When a Ga atom (neighbours O at 1.88, 1.90, 1.94, 1.95 and 1.96 Å; nearest metal Ga at 2.91 Å; 2.62 Å from the defect) at interstitial H (charge +1; as a hydroxyl; nearest metals Ga at 2.3 Å, Ga at 2.5 Å, Ga at 2.6 Å, Ga at 2.7 Å and Ga at 2.9 Å) in a-In-Ga-O (cation ratio In:Ga = 1:5) is calculated with HSE06 ΔSCF on r2SCAN geometries (remark: not checked against measurements; a learned potential made the glass; without the cell's charged background, about 0.2 eV higher per unit of positive charge), the ΔE_B(Ga 2p) with respect to the pristine-film Ga average is 0.20 eV. We ran LAK ΔSCF on r2SCAN geometries on a Ga atom (neighbours O at 1.85, 1.87, 2.15 and 2.16 Å; H at 1.58 Å; nearest metal In at 3.29 Å; 1.58 Å from the defect) at an O vacancy holding two H (charge +2; as one H on metal and a hydroxyl; the missing O was bonded to 2 In and 2 Ga; nearest metals Ga at 1.9 Å, Ga at 2.4 Å, In at 2.5 Å, In at 3.0 Å and In at 3.4 Å) in a-InGaZnO (In:Ga:Zn = 2:3:1) (remark: not checked against measurements; a learned potential made the glass; without the cell's charged background, about 0.2 eV higher per unit of positive charge) and found that its ΔE_B(Ga 2p) with respect to the pristine-film Ga average is 0.16 eV. We ran LAK ΔSCF on r2SCAN geometries on a Ga atom (neighbours O at 1.82, 1.88 and 1.89 Å; H at 1.54 Å; nearest metal Ga at 2.89 Å; 1.54 Å from the defect) at interstitial H (charge -1; as H on metal; nearest metals Ga at 1.5 Å, Ga at 2.5 Å, Ga at 2.8 Å, Ga at 3.0 Å and Ga at 3.2 Å) in amorphous-phase Ga₂O₃ (remark: not checked against measurements; a learned potential made the glass; usually not the lowest form at this charge; includes a lasting rearrangement of the glass; without the cell's charged background, about 0.2 eV higher per unit of positive charge) and found that its ΔE_B(Ga 2p) with respect to the pristine-film Ga average is -0.41 eV. We ran r2SCAN ΔSCF on a Ga atom (with a share of the trapped electrons; neighbours O at 1.86, 1.88 and 1.89 Å; nearest metal In at 2.74 Å; 1.31 Å from the defect) at an O vacancy with one H 3.6 Å away (charge -1; as H on metal; the missing O was bonded to 3 In and 1 Ga; the metals nearest to the vacant site are Ga at 1.3 Å, In at 1.7 Å, In at 2.6 Å, In at 2.6 Å and In at 3.7 Å) in a-In-Ga-O (cation ratio In:Ga = 3:1) (remark: not checked against measurements; a learned potential made the glass; metals trap two of the electrons, and in HSE06 such forms are almost never as stable as charge +1; without the cell's charged background, about 0.2 eV higher per unit of positive charge) and found that its ΔE_B(Ga 2p) with respect to the pristine-film Ga average is -0.11 eV.